Calculated properties

r2SCAN meta-GGA predicts that a Zn atom (bonded to 4 O; 2.63 Å from the defect) at an O vacancy with one H 2.3 Å away (charge -1; as H on metal; the missing O was bonded to 1 Ga and 3 Zn; the metals nearest to the vacant site are Zn at 1.3 Å, Ga at 1.5 Å, Zn at 2.0 Å, Zn at 2.4 Å and Zn at 3.5 Å) in amorphous GaZnO_x (Ga/Zn = 1/5) (remark: such values missed their lab check; a learned potential made the glass; metals trap two of the electrons, and in HSE06 such forms are almost never as stable as charge +1; the sign means little, as η is near 1) has a ⁶⁷Zn C_Q of -17.0 MHz and a quadrupolar asymmetry of 0.90.